DFT results

compound, symmetry, case, functional, remark, result, measured
IrIn6, P4/mmm, -, AM05, doubtful, density of states within about 0.2 eV of the Fermi energy 0.499 states/eV per atom, -
RbN3, P4/mmm, -, PBEsol, -, formation energy -0.2 eV atom⁻¹, "RbN3 (I4/mcm): formation enthalpy = -0.42 kJ/mol, or -0.0011 eV/atom (298 K)"
CsNaLiTaS4, I-4, 3 GPa, vdW-DF3-opt2, -, calculated E_gap 2.5 eV, -
BaZnOSe, P3m1, -, PBEsol, -, B0 58 GPa, -